## isolated slab with 5 metal-atom layers built from bulk antipolar Pbca HfO₂ in the (001) orientation, hkl relative to a 10.0 Å × 5.2 Å × 5.0 Å cell, unpassivated
r²SCAN+rVV10 results
remark: the same calculation in HSE06 missed its lab check; the k-mesh can miss a band edge
ionization energy from the bulk VBM averaged over both surfaces: 7.86 eV